crystal; symmetry; functional; quadrupole coupling size (Bi) [MHz]; highest NQR line (Bi) [MHz]
Sr2Au4Sn3Bi; P-4m2; r²SCAN; 311; 51.8